CsInSb4 (space group C2)
functional: DFT-HSE06
calculated band gap: 1.55 eV

LiBa4Ge2ON5 (space group P-1, no. 2)
functional: DFT-r2SCAN
density: 5.49 g/cm^3
E_compound − E_competing phases: 36 meV/atom
cohesive energy per atom: 4.38 eV atom⁻¹

Li3Se4 (space group P-6m2, no. 187), gap: HSE06, wavelength: 193, period: 100, width: 30, height: 150
functional: r²SCAN+D4, with independent particles
film refractive index at 193 nm: 2.47
imaginary refractive index k of the film at 193 nm: 0.98

Dy6ReO12 (space group R-3, no. 148)
functional: DFT-r2SCAN
remark: 4f moments left out; the magnetic order is undecided
max. atomic moment: 0.44 μB

MgAl2O4 spinel, temperature: 300
functional: DFT-r2SCAN
r2SCAN BTE lattice thermal conductivity along c at 300 K: 35.79 W/(m K)
lattice thermal conductivity enhancement on isotopic purification at 300 K (r2SCAN): 1.2 %
experiment: thermal conductivity 15 W/(m K) (ceramic)

FePd6 (space group C2/m, no. 12)
functional: DFT-r2SCAN
mean atomic volume: 14.6 Å3/atom

VOF3 (space group P21/c)
functional: DFT-r2SCAN
ε_elec from r2SCAN: 2.47

Sb3Te4 (space group R-3m, no. 166)
functional: DFT-r2SCAN
transport spin polarization (negative if minority spins dominate): 0.00 %
ħω_p (minimum over directions): 4.28 eV
largest plasma energy ħω_p along any direction: 5.98 eV
ρ_0λ: 15.3 10⁻¹⁶ Ω m²
minimum ρλ over the transport axes: 13.1 10⁻¹⁶ Ω m²
resistivity × electron MFP, worst axis: 22.6 10⁻¹⁶ Ω m²

BeGa2GeN4 (space group I-42m)
functional: DFT-r2SCAN
minimum Grüneisen parameter of zone-center modes above 50 cm⁻¹: 0.23
mode Grüneisen parameter of the highest-frequency zone-center phonon: 1.15
slope of wavenumber versus pressure for the highest mode at the Brillouin zone centre: 4.25 cm⁻¹ per GPa
maximum phonon frequency ω_max at the Gamma point (no NAC): 738 cm-1
pressure-induced shift rate of the highest-frequency Raman peak: 4.25 cm⁻¹ per GPa
bulk modulus B under hydrostatic conditions: 200 GPa

CdAsP (space group P41212), temperature: 300
functional: Boltzmann equation in PET-MAD, on a structure that the potential relaxed and DFT didn't
average lattice thermal conductivity at 300 K from the Boltzmann transport equation with a machine-learned potential: 4.43 W/(m K)
MLIP-BTE lattice thermal conductivity κ_L in the best-conducting direction at 300 K: 4.69 W/(m K)
lowest directional lattice thermal conductivity at 300 K from the Boltzmann transport equation with a machine-learning interatomic potential: 3.92 W/(m K)
ratio of κ_L along the most conductive direction to that along the least conductive at 300 K (Boltzmann transport, ML interatomic potential): 1.20
orientation-averaged phonon thermal conductivity at 300 K excluding phonon-isotope scattering (BTE with MLIP force constants): 4.48 W/(m K)
phonon ⟨Γ/ω⟩ at 300 K (MLIP, BTE): 1.37 %

CoV2Se4 (space group C2/m, no. 12)
functional: DFT-r2SCAN
remark: the magnetic order is undecided
max. atomic moment: 2.27 μB
saturation magnetization: 0.00 T
energy change from FM to the most stable non-FM ordering: -11 meV per magnetic atom

Ba2WO5 (space group P4mm, no. 99), (110) slab
functional: DFT-r2SCAN
remark: perhaps lowered by a distortion
surface energy: 0.74 J/m^2